DFT results

Ge diffusion along the Σ5(210)[001] STGB in fcc Al by r²SCAN (remark: this method missed its lab check) → segregation energy referenced to the solute's lowest-energy site in bulk Al (negative values favor segregation) -0.42 eV